{"compound": "amorphous Ga-Zn oxide (Ga:Zn = 1:1)", "system": "Zn atom (bonded to 4 O; 3.84 Å from the defect) at an O vacancy (charge +2; the missing O was bonded to 2 Ga and 2 Zn; nearest metals Ga at 1.8 Å, Ga at 2.0 Å, Zn at 2.1 Å, Zn at 2.6 Å and Zn at 3.4 Å)", "method": "DFT (r2SCAN)", "remark": "such values missed their lab check; a learned potential made the glass", "quadrupole coupling C_Q of ⁶⁷Zn [MHz]": 19.2, "field-gradient asymmetry η": 0.28}